Calculated properties

4-monolayer-thick WS$_{2}$ film stacked AbA/BcB/AbA/BcB from bottom to top, site order: bottom to top, uppercase = anion by HSE06 on r2SCAN+rVV10 geometries (remark: not checked against measurements) → mean electrostatic potential at layer 2's atoms minus layer 1's (from the bottom) -41.5 mV, mean electrostatic potential at layer 3's atoms minus layer 2's (from the bottom) 48.5 mV, mean electrostatic potential at layer 4's atoms minus layer 3's (from the bottom) -54.0 mV